Simulation summary

compound, symmetry, system, theory, remark, result
ZrGeO4, P4/mmm, -, rigid-ion Morse (force field), -, wavenumber of the lowest-lying optical phonon at the Brillouin zone centre (negative if imaginary) -158.4 cm⁻¹
ordered Mg0.5Zn0.5O, Pmc21, -, PET-OMat-S+D3(BJ) (machine-learned potential), -, wavenumber of the lowest-lying optical phonon at the Brillouin zone centre (negative if imaginary) 97.63 cm⁻¹
TiCoAl2, I4/mmm, -, EAM (force field), doubtful: it relaxed to a cell whose proportions differ from the given one's by over 8%, wavenumber of the lowest-lying optical phonon at the Brillouin zone centre (negative if imaginary) 138.0 cm⁻¹
YAlO3, R-3c, "ε_[0001] = -1.2%, uniaxial", PET-OMat-S (machine-learned potential), -, wavenumber of the lowest-lying optical phonon at the Brillouin zone centre (negative if imaginary) 57.35 cm⁻¹
NaSn3, Pm-3m, -, MACE-MPA-0 (machine-learned potential), -, wavenumber of the lowest-lying optical phonon at the Brillouin zone centre (negative if imaginary) 46.74 cm⁻¹
ordered Mg0.75Zn0.25O, R-3m, -, DFT-PBEsol, -, wavenumber of the lowest-lying optical phonon at the Brillouin zone centre (negative if imaginary) 126.2 cm⁻¹; direction-averaged optical dielectric constant 3.574; directionally averaged long-wavelength refractive index 1.891; n_e − n_o -0.018
LiAg2Cd, Fm-3m, -, DFT-PBEsol, -, wavenumber of the lowest-lying optical phonon at the Brillouin zone centre (negative if imaginary) 94.87 cm⁻¹
TaMoCo2, Cmmm, shear strain of +3.6% between the [001] and [100] directions, DFT-PBEsol, -, wavenumber of the lowest-lying optical phonon at the Brillouin zone centre (negative if imaginary) 64.61 cm⁻¹
B2NP, R3m, -0.75% (0001) biaxial strain, DFT-PBE, -, wavenumber of the lowest-lying optical phonon at the Brillouin zone centre (negative if imaginary) 297.5 cm⁻¹
ThTiB4, Cmmm, in the ThVB4 lattice, PET-MAD-S 1.6 (machine-learned potential), -, wavenumber of the lowest-lying optical phonon at the Brillouin zone centre (negative if imaginary) 133.0 cm⁻¹
C15 HfNi2, Fd-3m, -, DFT-PBE, -, wavenumber of the lowest-lying optical phonon at the Brillouin zone centre (negative if imaginary) 82.15 cm⁻¹
Ga3AlAs4, Amm2, -, DFT-PBEsol, -, wavenumber of the lowest-lying optical phonon at the Brillouin zone centre (negative if imaginary) 56.16 cm⁻¹